Calculated properties

| Compound | Symmetry | Case | Functional | Spin polarization near the Fermi level [%] | max. atomic spin moment ms [μB] |
|---|---|---|---|---|---|
| CoAgCu2 | P4/mmm | (110) surface, 5.7 Å film | DFT (PBE) | -48.40 | 1.760 |